Computed values

Formula  Symmetry  System  Method  Remark  Largest principal self-force constant with all other atoms frozen [eV/Å²]  Intermediate principal value of the onsite force-constant tensor Φii (all other atoms clamped) [eV/Å²]  Lowest eigenvalue of the single-atom Hessian (all other atoms frozen) [eV/Å²]
cubic GaAs  -  pair made of substitutional C on the As site and Li in an interstitial position (C_As–Li_i), charge 0, C3v symmetry, atom: the defect's C, with 4 Ga and 1 Li as neighbours  DFT-r2SCAN  -  12.3  11.3  11.3
2H-AlN  -  pair made of substitutional Si on the Al site and a vacancy on the N sublattice (SiAl–VN), charge -1, Cs symmetry, atom: the defect's Si, with 3 N as neighbours  DFT-r2SCAN  -  18.8  16.0  15.0
α-GaN  -  substitutional Na on the Ga site (NaGa), charge +1, C3v symmetry, atom: the defect's Na, with 4 N as neighbours  DFT-r2SCAN  the ground state's spin is unsure  6.70  6.54  5.40
ordered Hf0.5Zr0.5O2  Pc  pair made of substitutional Ga on the Hf site and substitutional N on the O site (GaHf–NO), polar orthorhombic phase, Hf and Zr in alternate (001) planes, charge +1, at a 3-fold site of O, C1 symmetry, atom: the defect's N, with 1 O, 1 Ga and 1 Zr as neighbours  DFT-r2SCAN  -  28.5  19.7  6.66